With r2SCAN+rVV10, we obtain for a BiF₃N₂(001) slab [P2₁/m, No. 11] (terminated by N over N) an E_surf of 0.10 J/m². Calculations on the (100) surface of TiRh [P4/mmm] (ending in Ti over Rh) with r2SCAN meta-GGA yield a work function φ of 3.75 eV.